nickel tantalate (NiTa$_{2}$O$_{6}$) in Pbcn was studied in r²SCAN+U, where its DOS effective mass m$_{d}$* of the conduction band equals 2.9 m0, its conduction-band effective DOS at 300 K equals 1.3e+20 cm⁻³, its splitting between the lowest CB and the next like-spin CB equals 0.00 eV, its energy separation to the opposite-spin conduction band minimum equals 0.44 eV, its effective mass (holes) equals 3.9 m0 and its density of states effective mass of holes equals 7.4 m0.

barium chromate(VI) (BaCrO$_{4}$) in I4$_{1}$/a was studied in r2SCAN, where its DOS effective mass m$_{d}$* of the conduction band equals 5.0 m0, its conduction-band effective DOS at 300 K equals 2.8e+20 cm⁻³, its gap to the next-higher conduction band equals 0.01 eV, its effective mass (holes) equals 3.4 m0, its density of states effective mass of holes equals 7.3 m0 and its N$_{v}$ at 300 K equals 4.9e+20 cm⁻³.

RbBaVSe$_{4}$ in P2$_{1}$/m was studied in r²SCAN+rVV10, where its DOS effective mass m$_{d}$* of the conduction band equals 3.5 m0, its conduction-band effective DOS at 300 K equals 1.7e+20 cm⁻³, its gap to the next-higher conduction band equals 0.01 eV, its effective mass (holes) equals 1.2 m0, its density of states effective mass of holes equals 2.6 m0 and its N$_{v}$ at 300 K equals 1.1e+20 cm⁻³.

Cs2CeS2Br2 in I4/mmm was studied in r²SCAN+rVV10, where its DOS effective mass m$_{d}$* of the conduction band equals 46 m0, its conduction-band effective DOS at 300 K equals 7.8e+21 cm⁻³, its gap to the next-higher conduction band equals 0.02 eV, its effective mass (holes) equals 0.71 m0, its density of states effective mass of holes equals 1.7 m0 and its N$_{v}$ at 300 K equals 5.5e+19 cm⁻³.

sodium hexafluoroarsenate(V) (NaAsF$_{6}$) in Fm-3m was studied in r2SCAN, where its DOS effective mass m$_{d}$* of the conduction band equals 0.88 m0, its conduction-band effective DOS at 300 K equals 2.1e+19 cm⁻³, its gap to the next-higher conduction band equals 3.80 eV, its effective mass (holes) equals 8.5 m0, its density of states effective mass of holes equals 26 m0 and its N$_{v}$ at 300 K equals 3.4e+21 cm⁻³.

C$_{11}$H$_{7}$Co$_{2}$N$_{3}$O$_{7}$ in P-1 was studied in r²SCAN+rVV10, where its DOS effective mass m$_{d}$* of the conduction band equals 10 m0, its conduction-band effective DOS at 300 K equals 8.4e+20 cm⁻³, its splitting between the lowest CB and the next like-spin CB equals 0.04 eV, its energy separation to the opposite-spin conduction band minimum equals 0.05 eV, its density of states effective mass of holes equals 11 m0 and its N$_{v}$ at 300 K equals 8.6e+20 cm⁻³.

Within r2SCAN, BaSrPuO$_{6}$ in P312 is found to have a DOS effective mass m$_{d}$* of the conduction band of 35 m0, a conduction-band effective DOS at 300 K of 5.2e+21 cm⁻³, a gap to the next-higher conduction band of 0.98 eV, an effective mass (holes) of 4.9 m0, a density of states effective mass of holes of 7.4 m0 and a N$_{v}$ at 300 K of 5e+20 cm⁻³.

C$_{10}$H$_{10}$Br$_{8}$N$_{2}$Sn in P-1 was studied in r²SCAN+rVV10, where its DOS effective mass m$_{d}$* of the conduction band equals 2.6 m0, its conduction-band effective DOS at 300 K equals 1e+20 cm⁻³, its gap to the next-higher conduction band equals 0.35 eV, its effective mass (holes) equals 8.3 m0, its density of states effective mass of holes equals 8.8 m0 and its N$_{v}$ at 300 K equals 6.5e+20 cm⁻³.

Within r²SCAN+rVV10, C6H6CuN5 in Pmmn is found to have a DOS effective mass m$_{d}$* of the conduction band of 3.4 m0, a conduction-band effective DOS at 300 K of 1.6e+20 cm⁻³, a gap to the next-higher conduction band of 0.10 eV, an effective mass (holes) of 4.1 m0, a density of states effective mass of holes of 6.8 m0 and a N$_{v}$ at 300 K of 4.4e+20 cm⁻³.

Within r²SCAN+rVV10, Tl$_{3}$PaPu$_{3}$S$_{8}$ in R-3m is found to have a DOS effective mass m$_{d}$* of the conduction band of 16 m0, a conduction-band effective DOS at 300 K of 1.6e+21 cm⁻³, a splitting between the lowest CB and the next like-spin CB of 0.00 eV, an effective mass (holes) of 12 m0, a density of states effective mass of holes of 6.2 m0 and a N$_{v}$ at 300 K of 3.9e+20 cm⁻³.

Within r²SCAN+rVV10, Cs$_{2}$NaAsS$_{4}$ in C2/m is found to have a DOS effective mass m$_{d}$* of the conduction band of 2.0 m0, a conduction-band effective DOS at 300 K of 7e+19 cm⁻³, a gap to the next-higher conduction band of 0.01 eV, an effective mass (holes) of 1.9 m0, a density of states effective mass of holes of 3.4 m0 and a N$_{v}$ at 300 K of 1.6e+20 cm⁻³.

Na$_{2}$CaIrCl$_{8}$ in P2/m was studied in r²SCAN+rVV10, where its DOS effective mass m$_{d}$* of the conduction band equals 12 m0, its conduction-band effective DOS at 300 K equals 1.1e+21 cm⁻³, its splitting between the lowest CB and the next like-spin CB equals 2.05 eV, its effective mass (holes) equals 5.2 m0, its density of states effective mass of holes equals 4.6 m0 and its N$_{v}$ at 300 K equals 2.5e+20 cm⁻³.